Compound, Space group, Theory, Lowest zone-center optical phonon frequency (negative if imaginary) [cm^-1]
Al2ZnTa, "P4/mmm, tetragonal", HSE06, 141.2
AgAu4Sb, "Cmmm, orthorhombic", PBEsol, -28.31
Ni4Cu3In3, P2/m, PBEsol, 47.65
Co4IrTa, "F-43m, cubic", PBEsol, 104.6